Task: estimate the r2SCAN-D4//ωB97X-D3(BJ) result for the gas-phase ion-pair formation e⁻ + CoCp(PH3) → Co(PH3)⁺ + Cp⁻ + e⁻ (remark: not checked against measurements).
Answer: minimum energy thermochemically required for the reaction at 0 K 8.37 eV

Q: What does B2GP-PLYP-D3(BJ)//ωB97X-D3(BJ) give for the gas-phase DEA reaction HfH2Cl + e⁻ → HfHCl⁻ + H (remark: not checked against measurements)?
A: The minimum energy thermochemically required for the reaction at 0 K is 2.12 eV.

Task: estimate the r2SCAN-D4//ωB97X-D3(BJ) result for the gas-phase dissociative ionization e⁻ + MnCpF → MnCp⁺ + F + 2 e⁻ (remark: not checked against measurements).
Answer: minimum energy thermochemically required for the reaction at 0 K 12.26 eV

Task: estimate the PBE0-D3(BJ)//ωB97X-D3(BJ) result for the NbOF + O⁻ channel of DEA to gaseous NbO2F (remark: not checked against measurements).
Answer: minimum energy thermochemically required for the reaction at 0 K 5.22 eV

Q: What does CCSD(T)//ωB97X-D3(BJ) give for the gas-phase dissociative ionization e⁻ + GaClBr2 → GaClBr + Br⁺ + 2 e⁻ (remark: not checked against measurements)?
A: The minimum energy thermochemically required for the reaction at 0 K is 15.22 eV.

Q: What does PBE0-D3(BJ)//ωB97X-D3(BJ) give for the gas-phase ion-pair formation e⁻ + GeMeI → GeMe⁺ + I⁻ + e⁻ (remark: not checked against measurements)?
A: The minimum energy thermochemically required for the reaction at 0 K is 7.00 eV.

Task: estimate the B2GP-PLYP-D3(BJ)//ωB97X-D3(BJ) result for the gas-phase ion-pair formation e⁻ + WOF4(AsH3) → WF4(AsH3)⁺ + O⁻ + e⁻ (remark: not checked against measurements).
Answer: minimum energy thermochemically required for the reaction at 0 K 13.67 eV

Task: estimate the r2SCAN-D4//ωB97X-D3(BJ) result for the gas-phase ion-pair formation e⁻ + SnCl3(acac) → SnCl2(acac)⁺ + Cl⁻ + e⁻ (acac: acetylacetonato) (remark: not checked against measurements).
Answer: minimum energy thermochemically required for the reaction at 0 K 6.58 eV